Computed values

Within HSE06 on r2SCAN geometries, a Zn atom (bonded to 4 O; 3.27 Å from the defect) at an O vacancy (charge 0; the missing O was bonded to 1 Ga and 2 Zn; nearest metals Zn at 1.6 Å, Ga at 1.7 Å, Zn at 1.8 Å, Zn at 2.7 Å and Zn at 3.3 Å) in amorphous form of InGaZnO4 (remark: such values missed their lab check; a learned potential made the glass) is found to have a ⁶⁷Zn NMR quadrupolar coupling parameter C_Q of -14.2 MHz.